Computed values

harmonic transition-state theory on r²SCAN+rVV10//rev-vdW-DF2 predicts that the reaction RuCp2* → Ru(cyclo[CCHCHCHCH])(Cp)* + H* on Al-terminated RuAl(100) precovered with 6.2 CH3 per nm² (periodic surface cell of 1.61 square nanometres) (remark: the same calculation in rev-vdW-DF2 missed its lab check on clean surfaces' barriers; may be too fast, as any rise to the separated fragments isn't counted) has a log₁₀ of the forward rate constant k_f (s⁻¹) at 200 °C of -2.0, a log₁₀ of the forward rate constant k_f (s⁻¹) at 300 °C of 0.6, a log₁₀ of the forward rate constant k_f (s⁻¹) at 400 °C of 2.4 and a log10 of the probability of reaction per impinging gas molecule at 300 °C, provided the layer does not block it of -9.4.
r²SCAN+rVV10 on rev-vdW-DF2 geometries predicts that an ordered monolayer of the phosphonic acid C8H19O3P (R-PO(OH)2 → RPO3H* + H*, R = octyl, H* on a surface anion) on clean rutile SnO2(110) (remark: this kind of calculation missed its lab check; sensitive to the slab's thickness; at one density or more, not every molecule is bonded to the surface; at one density or more, a proton has passed between the heads, so the equation gives their average form; at one density or more, protons moved, so the layer isn't quite the equation's product) has a packing density with the lowest energy per molecule among 2.33, 3.11 and 4.66 of 2.33 molecules/nm².
hybrid DFT (HSE06) predicts that an O vacancy near the HfO2-on-Si(001) interface after S addition to the defect (0.3 Å into amorphous HfO2 from interface 1, the upper Si(001) face against HfO2) (remark: one site in one model; the defect moves or rebonds away from this site; a nearby site is lower; includes a wider rearrangement of the stack; not checked against measurements) has a binding energy E_b with respect to a free S atom (E_F at the Si VBM, E_b > 0 if bound) of 5.76 eV and a dissociation energy to release a free S atom with the Fermi level at midgap of Si (positive if bound) of 4.63 eV.
DFT (LDA) predicts that Ca/Zr co-doped SrTiO3 perovskite (1 Ca replacing Sr and 1 Zr replacing Ti per 8 f.u.) (single-domain crystal at 0 K modeled by one zero-stress SQS, strain held fixed, space group P1, pseudocubic lattice constants a ≤ b ≤ c) (remark: the same calculation in r2SCAN+rVV10 missed its lab check; the perovskite cell's tilts and polarity may come from its cation order; seems to include a switch that may be irreversible; the cell is polar, so this may be a frozen ferroelectric's response; omits the quantum motion that keeps real SrTiO3 non-polar) has a b-axis relative permittivity between −1 and +1 MV/cm of 183, a P_ind along b (E = 1 MV/cm, stiffer sense) of 10.10 μC/cm2, an energy storage density at 1 MV/cm along b, in the stiffer direction of 4.14 J/cm³, a b-axis polarization induced by a 1 MV/cm field of the softer polarity of 22.05 μC/cm2 and an energy storage density at 1 MV/cm along b, in the softer direction of 6.84 J/cm³.
r²SCAN+rVV10//rev-vdW-DF2 gives cyclo[CH(SiH)CHCHCHCH](ads) → cyclo[CH(Si)CHCHCHCH](ads) + H(ads) on Si-terminated HfSi(210) (axis convention b < c < a) (remark: not checked against measurements) a reaction energy with each species adsorbed separately of 0.40 eV.
hybrid DFT (HSE06) gives an In dangling bond (back-bonded to two As and one O) near the Al2O3/In-terminated InAs(001) interface (0.7 Å into the InAs from interface 2, the lower cation-terminated (001) face of InAs against Al2O3, total charge 0, reaction: In• + H2O → In-OH + H) (remark: one path at one site in one model; the released atom ends up bonded, not free; an end point may not be fully relaxed; the products have a lower arrangement; not checked against measurements) a reverse energy barrier of 0.08 eV.
RPBE//rev-vdW-DF2 gives SiCl2N(CH3)2* → SiClN(CH3)2* + Cl* on Co/Si-terminated CoSi2(110) (remark: the top lies below the separated reactants or products) an activation energy from the adsorbed reactant of 0.09 eV.
PW6B95-D3(BJ)//ωB97X-D3(BJ) predicts that the reactant complex of the gas-phase oxidative addition Rh(hfac)(CO) + HI → RhH(hfac)I(CO) (singlet; hfac: hexafluoroacetylacetonate) (remark: not checked against measurements) has a relative enthalpy at 298 K (vs. separated reactants) of -100.8 kJ mol⁻¹.
ωB97X-D3(BJ) predicts that gaseous Hf(NMe2)3(SMe) (name: tris(dimethylamido)(methanethiolato)hafnium) has a ZPE of 7.751 eV.
RPBE on rescaled r²SCAN geometries gives one F atom captured by the C monovacancy in Ta2AlC in P63/mmc, no. 194 (F at C vacancy, 3 Ta and 3 Al neighbours, vacancy formation included, F from HF releasing H2, elemental C reference) (remark: not checked against measurements; a site further from the vacancy may bind it more) an energy of solution ΔE_sol (ZPE not included) of 3.86 eV and an energy of solution corrected for zero-point vibrations using r2SCAN frequencies of 3.82 eV.
PBE0-D3(BJ)/SMD//B3LYP-D4 with no outer waters predicts that the aqueous conversion of [NbO(C2H3O2)(OH)2(H2O)2] (distorted octahedral, singlet, ligand bound by 1 carboxyl O) to [NbO(C2H3O2)(OH)2(H2O)] (octahedral, singlet, ligand bound by 2 carboxyl O) (balanced by liquid water; ligand, in any protonation state: acetate) (remark: not checked against measurements) has a standard free energy change ΔG° at 25 °C of -3.4 kJ mol⁻¹.
r²SCAN with half a core hole gives an O atom (neighbours Ga at 1.81 Å (which has 4 O), Zn at 1.93 Å (4 O), Zn at 1.93 Å (4 O)) in a-Ga-Zn-O (cation ratio Ga:Zn = 2:1) (quenched structure 6, no defects, broadening of 1 eV, energy axis shifted so the ZnO peak matches experiment) (remark: not checked against measurements; a learned potential made the glass) an oxygen K-edge photoabsorption cross section at peak 1 of 2 of 1.24 Mb and a X-ray absorption cross-section σ at the 2nd of 2 O K-edge peaks of 0.44 Mb.
r²SCAN+rVV10//rev-vdW-DF2 predicts that the reaction SiH3CH3* → CH3* + SiH3* on Si-terminated tetragonal MoSi2(112) precovered with 9.7 CO per nm² (periodic surface cell of 1.24 square nanometres) (remark: the same calculation in rev-vdW-DF2 missed its lab check on clean surfaces' barriers; the surface itself rearranges; the layer rearranges into a lower form than its reference; an adsorbed state may be short-lived; the layer has a lower arrangement that the search missed; the barrier may be too high, as the path starts above the reactants' lowest state; counts from the reactant's rearranged layer; the top may be too high, as its layer is in a higher form than the reactant's; may include a further rebuilding of the surface; only an estimate, as no saddle converged) has an activation energy from the adsorbed reactant of 3.02 eV.
DD-PBE0 on HSE06 geometries predicts that Be on Al's site next to interstitial H in wurtzite AlN in P63mc (charge -1, spin 1/2, about Cs symmetry, nucleus: Al with 4 N at 1.90 to 1.92 Å and 1 H at 2.05 Å, 2.05 Å from the atom with the most spin) (remark: this charge is never the stable one; the isotropic part lacks core polarization) has an a_iso(²⁷Al) of -12.5 MHz and a ²⁷Al anisotropic hyperfine constant b (A∥ = a + 2b) of 1.62 MHz.
PBE0-D3(BJ)/SMD//B3LYP-D4 gives the Si–O bond-breaking reaction between H2O and the organosilicate low-k model compound Si(CH3)3-OH in the aqueous phase (direct mechanism in pure water, no adduct, 3 extra explicit H2O) (remark: this method missed its lab check) a ΔG of the reactant complex vs. separated reactants (25 °C) of 12.8 kJ mol⁻¹, a ΔG_TS vs. isolated reactants (Si–O formation + Si–O scission + 4 H transfers, T = 25 °C) of 153.4 kJ mol⁻¹ and a relative free energy of the product complex (PC) at 25 °C, with the sum of the isolated reactants set to zero of 11.1 kJ mol⁻¹.
DFT (r2SCAN) gives a vacancy on the Ga site near the interface of Al2O3 and GaN (0001) (0.8 Å deep in GaN, interface 1, Ga-face (0001) GaN/Al2O3) (remark: one site in one model; the defect moves or rebonds away from this site; includes a wider rearrangement of the stack; the same calculation in HSE06 missed its lab check) a Fermi level position above the GaN VBM where the stable charge state changes between +3 and +2 of 0.94 eV, a Fermi level position above the GaN VBM where the stable charge state changes between +2 and -1 of 1.02 eV and a Fermi level position above the GaN VBM where the stable charge state changes between +2 and -2 of 1.06 eV.
HSE06 ΔSCF on r²SCAN geometries gives Al_La-H_i in hexagonal La2O3 in P-3m1, no. 164 (charge +1, atom: O with 1 H at 0.98 Å and 5 La at 2.60 to 2.82 Å, 1.0 Å from the defect) (remark: such values missed their lab check) an O 1s core-level shift relative to the same site in the perfect crystal of 2.67 eV and an O 1s core-level shift with respect to the site-averaged pristine bulk value of 2.41 eV.
HSE06 ΔSCF on r²SCAN+rVV10 geometries gives a surface Y atom (bonded to 5 O, and to 2 O of the adsorbate; 1.1 Å below the adsorbate-free surface's top heavy atom) beside reacted acetylacetone (enol) (split into C5H7O2 (on Y) and H (on O)) on bare bixbyite Y2O3(111) (coverage 0.52 per nm²) (remark: its lab check passed, but had no case like this; other products may be lower; less sure for a transition metal in a compound) an Y 3d5/2 relative binding energy (substrate line set to zero) of 0.36 eV.
r²SCAN molecular dynamics predicts that one impact of a neutral 50 eV Ar atom on reconstructed bare β-Si3N4(0001) (incident at 75° from the normal, on a line that passes 0.98 Å from N at the top and 1.38 Å from Si 0.6 Å below the top, slab at 0 K, depths below the host's highest atom, negative above it) (remark: one trajectory, not a mean) has an increase in potential energy at t = 169.7 fs of 5.56 eV.
hybrid DFT (HSE06) gives a Si dangling bond (backed by three Si, a centre of the Pb family) near the interface of SiO2 on Si0.75Ge0.25(110) coherently strained to Si (0.7 Å into the Si0.75Ge0.25 from interface 2, total charge 0, reaction: Si• + HF → Si-F + H) (remark: one path at one site in one model; the released atom ends up bonded, not free; not checked against measurements) an E_IS relative to neutral DB + HF(g) of 0.45 eV, a relative energy of the transition state (zero: separated neutral dangling bond and HF gas molecule) of 1.46 eV and a final-state energy relative to the isolated neutral dangling bond and gas-phase HF of 0.27 eV.
TASK on r²SCAN geometries gives W-doped Zn2SnO4 (P4122), 6.25% W_Zn, 1.5×10²¹ cm⁻³ (neutral impurity under periodic boundary conditions, site surrounded by 6 O, site-symmetry group 2, cell held at the undoped r2SCAN lattice, without spin-orbit coupling) (remark: the same calculation in HSE06 missed its lab check) a shift of the absorption onset to higher energy on filling the rigid bands of the undoped host with as many electrons of 1.284 eV, an optical effective mass m*_opt from rigidly filling the undoped host's conduction band with as many electrons of 0.487 mₑ and a bare plasma energy for the same number of electrons in the rigid bands of the undoped host of 2.09 eV.
r²SCAN on PBEsol geometries predicts that tungsten atoms randomly occupying nickel lattice sites in NiSi in Pnma, no. 62 (defect-to-lattice-site ratio 12.0:100, corresponding to 24% of the nickel positions) (remark: a cell changed shape, which a film might not allow) has a g(E_F), electronic density of states per atom at the Fermi level of 0.36 states/(eV atom).
DD-r²SCAN + one-dimensional multiphonon theory with HSE06 coupling gives Sb_Si in sinoite (Si2N2O) (total magnetization (μB): 0 for q = +1, 1 for q = 0) (remark: such values missed their lab check badly, and real capture can be far faster) a direct multiphonon hole capture cross-section at 300 K, charge state 0 of 5.6e-23 cm².
r²SCAN+rVV10 predicts that ZrO2:(Zn,W) in the polar Pca2₁ phase, on 6.25% and 6.25% of cation sites respectively (zero external stress, single Zr28Zn2W2O64 SQS cell, concerted ferroelectric switching by O migration across the cation layers via Pbcm) has a cell volume per cation at the saddle point of 32.80 Å3 and a computed electronic band gap (at the transition state) of 2.86 eV.